Simulation summary

Crystal & Space group & System & Theory & Result \\
\hline
Na$_{2}$LaYO$_{4}$ & C2/m & uniaxial strain ∥ [100]: -3%, transverse dimensions constant & HSE06@PBE & calculated min. direct gap 5.871 eV \\
Sc$_{2}$PCl & Fmmm & under an applied pressure of 9 GPa & LDA (VWN) & density of states N(E) averaged over approximately E$_{F}$ ± 0.2 eV 0.606 states/eV per atom \\
IrPt & R$\bar{3}$m & - & r²SCAN+rVV10 & cell volume per atom 14.7 Å3/atom \\
TiPdAgIn & F$\bar{4}$3m & - & PET-MAD-S 1.6 (machine-learned potential) & cell volume per atom 17.1 Å3/atom \\
InAlPAs & Pm & under uniaxial strain of +1.5% in the [010] direction & r²SCAN & maximum distance from P to its first-shell neighbors 2.576 Å; average lateral strain -0.395 % \\
Ga$_{2}$LuAlO$_{6}$ & R3 & - & SevenNet-0 (machine-learned potential) & lowest optical phonon frequency at Γ (imaginary shown as negative) 128.8 cm-1 \\
SrZnSn$_{2}$O$_{6}$ & R3 & - & GGA-PBEsol & G$_{Hill}$ 44.16 GPa; VRH Young's modulus 118.2 GPa; C$_{11}$ 247.4 GPa; C$_{12}$ 124.5 GPa; C$_{13}$ 68.06 GPa \\
MgPbN2 & R-3m & - & GW (G0W0@PBE) & calculated band gap E$_{g}$ 0.61 eV \\
AuAsSSe & Amm2 & under an applied pressure of 1 GPa & LDA & cell volume per atom 19.3 Å3/atom \\
ZrBeSi & P6$_{3}$/mmc & - & GGA-PBEsol & lowest optical phonon frequency at Γ (imaginary shown as negative) 188.3 cm-1 \\
Au2Mn2OF6 & Fd-3m & - & PBE+U & ΔH$_{f}$ -1.88 eV atom⁻¹ \\
K$_{3}$NaCr$_{2}$O$_{8}$ & P$\bar{3}$m1 & - & GGA-PBE & calculated band gap E$_{g}$ 2.91 eV \\